Calculated properties

Task: estimate the HSE06 ΔSCF on r²SCAN+rVV10 geometries result for a Zr atom (in C6H18N3Zr; bonded to 3 N, and to 4 O of the surface) of the adsorbed product of the step O-H* + Zr(NMe2)4 → O-Zr(NMe2)3* + HNMe2 on hydroxylated β-Ga2O3(010), with 5.8 terminal OH and 5.8 bridging OH per nm² (coverage 0.73 per nm²) (remark: its lab check passed, but had no case like this; its calibration, in a metal, may not carry over; the product may have lower forms; less sure for a transition metal in a compound).
Answer: EB(Zr 3d5/2) (adsorbate-free surface E_vac = 0, calibrated to one experimental line) 185.69 eV

Q: What does PBEsol ΔSCF on r²SCAN+rVV10 geometries give for a surface Zr atom (bonded to 6 O, and to F of the adsorbate; 0.9 Å below the adsorbate-free surface's top heavy atom; one of 2 alike) beside intact adsorbed octafluorocyclobutane on clean monoclinic ZrO2(-111) slab (at a coverage of 0.75/nm²) (remark: its lab check passed, but had no case like this; its calibration, in a metal, may not carry over; less sure for a transition metal in a compound)?
A: The EB(Zr 3d5/2) (adsorbate-free surface E_vac = 0, calibrated to one experimental line) is 186.39 eV.

Q: What does PBEsol ΔSCF on r²SCAN+rVV10 geometries give for a Zr atom (bonded to 4 N) of intact adsorbed Zr(NMe2)4 on clean W(110) surface (at a coverage of 0.88/nm²) (remark: its lab check passed, but had no case like this; its calibration, in a metal, may not carry over; at best metastable, as a reacted form is lower; less sure for a transition metal in a compound)?
A: The binding energy of the Zr 3d5/2 photoemission line (zero at the Fermi level, calibrated using one measured line) is 179.59 eV.